{"formula": "Hf3Co4Al", "sg": "R-3m", "xc": "DFT-HSE06", "electronic density of states near the Fermi level (within about 0.2 eV) [states/eV per atom]": 0.258, "spin polarization P close to the Fermi level [%]": 38.90, "shear modulus (VRH average) [GPa]": 95.47, "polycrystalline Young's modulus (Hill) [GPa]": 228.1, "c11 [GPa]": 265.1, "c12 [GPa]": 59.05}
{"formula": "CaLaZn", "sg": "I4mm", "case": "+1.6% uniaxial strain along [100]", "xc": "r²SCAN+rVV10", "electronic density of states near the Fermi level (within about 0.2 eV) [states/eV per atom]": 0.885, "average electron speed at the Fermi level [10⁵ m/s]": 2.752}